First-principles data

hexagonal Zn2Cu7 (space group P-62m), (10-10) slab, 12.0 Å thick layer by HSE (remark: doubtful) → work function 4.5 eV
monoclinic Mo3NbS8 (space group Cm) by r²SCAN+D3(BJ) → unit-cell parameter a 12.17 Å, unit-cell parameter b 3.224 Å, cell length c 11.16 Å, density ρ 4.888 g/cc, ⟨d_NN⟩ 2.404 Å, β angle of the conventional unit cell 98.81 °